1. TlSe-type GaInTe2 (I4/mcm, #140): r2SCAN+rVV10 formation energy -0.35 eV/atom
2. AgCuInMg (F-43m, #216), Au_{In}, 1 out of 8: PET-MAD-S 1.6 (machine-learned potential) substitution energy -0.24 eV